tetragonal SrTiO3 (space group I4/mcm), vacancy of O next to a vacancy of Sr, charge 0, on the O site with 2 Ti at 1.96 Å and 4 Sr at 2.67 to 2.85 Å, atom: Sr with 11 O at 2.60 to 2.92 Å, 2.8 Å from the defect
functional: HSE06 ΔSCF on r2SCAN geometries
remark: such values missed their lab check, which had only other elements
change in strontium 3d binding energy from its perfect-crystal value: -0.09 eV